Calculated properties

When an O vacancy near the interface of monoclinic HfO2(001) on amorphous SiO2 (4.8 Å into the amorphous SiO2 from interface 1, at a site bonded to 2 Si) is calculated with HSE06 (remark: one site in one model; this method missed its lab check), the height of the +2/0 charge-state transition level above the valence band maximum of monoclinic HfO2 is 1.49 eV, the (+2/0) defect level below E_C of monoclinic HfO2 is 4.19 eV, the Fermi level above the amorphous SiO2 VBM at which charge states +2 and 0 have equal formation energy is 2.04 eV and the (+2/0) charge transition level below the CBM of amorphous SiO2 is 5.43 eV.